Simulation summary

When the etch step H2O2(g) → H2O (near the surface, with no covalent bond to it) + O (on the site's neighbour Si and a further Si), with the surface's Si-Si and As-Si parted (the first reaction of H2O2 near the Si-Si back bond of (*Si)2(*SiH)SiH; doped with As; As in place of a subsurface Si, two bonds from the site) on Si(100)-(2×1), with one H on each dimer atom (1.18 nm² cell) is calculated with r2SCAN+rVV10 (remark: a state is metallic, and so sensitive to the k-mesh), the TS bond distance of the O–O bond cleaved in the reaction is 1.61 Å and the lower bound on the magnitude of the TS imaginary frequency is 710 cm^-1.